* CdP₂Sn chalcopyrite, [110], [001] shear strain component = +1.8%: LDA (remark: doubtful: the gap is so narrow that the bands may be inverted) hole effective mass (harmonic mean over directions) 0.073 mₑ
* AgCl₆Rb₂Rh (Fm3̄m): SCAN hole effective mass (harmonic mean over directions) 2.784 mₑ
* Mg₂O₆SbY (R3), [0001], [11̄00] shear strain component = +1.2%: r²SCAN (remark: doubtful) hole effective mass (harmonic mean over directions) 3.962 mₑ
* C₁₀H₆Cl₂N₂S₂ (P1̄), P = 3 GPa: LDA hole effective mass (harmonic mean over directions) 4.427 mₑ
* pyrochlore La₂O₇Sn₂: revTPSS hole effective mass (harmonic mean over directions) 1.037 mₑ
* C₃H₃BrN₂S₃ (P2₁/m), under biaxial strain of -1.5% in the (001) plane: r2SCAN+D3(BJ) hole effective mass (harmonic mean over directions) 2.468 mₑ
* HKO₂Si (Cmcm): mBJ (remark: doubtful) hole effective mass (harmonic mean over directions) 8.617 mₑ
* GeSe₃Tl₂ (P1̄): PBEsol hole effective mass (harmonic mean over directions) 0.546 mₑ